Computed values

Tl3Cd2I7 in Pbam
functional: r²SCAN+rVV10
remark: has imaginary modes; without LO-TO splitting
top zone-centre optical mode: 169 cm-1

Ta5Ge3 in I4/mcm
functional: DFT-r2SCAN
remark: without LO-TO splitting
top zone-centre optical mode: 291 cm-1

Ba2GeTe5 in Cm
functional: r²SCAN+rVV10
remark: without LO-TO splitting
top zone-centre optical mode: 239 cm-1

C3F4 in Pbcn
functional: r²SCAN+rVV10
remark: without LO-TO splitting
top zone-centre optical mode: 1997 cm-1

alpha-beryllium iodide in Ibam
functional: r²SCAN+rVV10
remark: without LO-TO splitting
top zone-centre optical mode: 496 cm-1

Zr3Pd4 in R-3
functional: DFT-r2SCAN
remark: without LO-TO splitting
top zone-centre optical mode: 198 cm-1

Sr2FeAl3O8 in P21
functional: r²SCAN+U
remark: without LO-TO splitting
top zone-centre optical mode: 870 cm-1

Li2MoO3(TeO3) in P21/c
functional: DFT-r2SCAN
remark: without LO-TO splitting
top zone-centre optical mode: 946 cm-1

Na2PdF4 in P21/c
functional: DFT-r2SCAN
remark: without LO-TO splitting
top zone-centre optical mode: 546 cm-1

BaCa5Te6 in C2/m
functional: r²SCAN+rVV10
remark: without LO-TO splitting
top zone-centre optical mode: 215 cm-1

PrEr3S6 in P21/m
functional: DFT-r2SCAN
remark: without LO-TO splitting
top zone-centre optical mode: 347 cm-1

Ba3V2S7 in P63
functional: r²SCAN+rVV10
remark: without LO-TO splitting
top zone-centre optical mode: 500 cm-1

CuZnNiF6 in P42nm
functional: r²SCAN+U
remark: without LO-TO splitting
top zone-centre optical mode: 536 cm-1

beta-dicalcium silicate in P21/c
functional: DFT-r2SCAN
remark: without LO-TO splitting
top zone-centre optical mode: 992 cm-1

Sc4V2O9 in P-3c1
functional: r²SCAN+U
remark: without LO-TO splitting
top zone-centre optical mode: 700 cm-1

MgZn3O4 in Cm
functional: DFT-r2SCAN
remark: without LO-TO splitting
top zone-centre optical mode: 553 cm-1

C4H6AgN3 in I-42d
functional: r²SCAN+rVV10
remark: without LO-TO splitting
top zone-centre optical mode: 3128 cm-1

Cu2MnHfS4 in I-42m
functional: DFT-r2SCAN
remark: without LO-TO splitting
top zone-centre optical mode: 370 cm-1

melilite Sr2CoSi2O7
functional: r²SCAN+U
remark: without LO-TO splitting
top zone-centre optical mode: 1010 cm-1

AgSc(SeO4)2 in C2/m
functional: DFT-r2SCAN
remark: without LO-TO splitting
top zone-centre optical mode: 956 cm-1

La3YV4O16 in C222
functional: DFT-r2SCAN
remark: without LO-TO splitting
top zone-centre optical mode: 899 cm-1

La6SnO12 in P-1
functional: DFT-r2SCAN
remark: has imaginary modes; without LO-TO splitting
top zone-centre optical mode: 561 cm-1

Mg6HfO8 in Fm-3m
functional: DFT-r2SCAN
remark: without LO-TO splitting
top zone-centre optical mode: 698 cm-1

Ba2NiO4 in I4/mmm
functional: r²SCAN+U
remark: without LO-TO splitting
top zone-centre optical mode: 435 cm-1